crystal & space group & case & method & remark & total spin magnetic moment of the cell [Bohr magnetons] & max. atomic spin moment m$_{s}$ [Bohr magnetons] \\
\hline
YSc$_{2}$InN$_{4}$ & P2/m, #10 & neutral nitrogen vacancy defect (next to 2 In, 3 Sc and 1 Y), 32-atom cell & HSE06 & doubtful & 0.333 & 0.038 \\
Sr$_{2}$MgSO$_{6}$ & Fm-3m, #225 & magnesium-site copper, 1 in 4 & PBEsol & doubtful: the moment doesn't fit the electron count, so bands are partly filled on this k-mesh & 0.763 & 0.439 \\
CdSn$_{2}$O$_{2}$Br$_{2}$ & - & oxygen-site nitrogen in a sheet, 16.7% N & r2SCAN & - & 1 & 0.304 \\
Mg2HgZnS4 & I-42m & Sb substituting for Zn, 1 in 5 & PBEsol & doubtful: the moment doesn't fit the electron count, so bands are partly filled on this k-mesh & 0.750 & 0.128 \\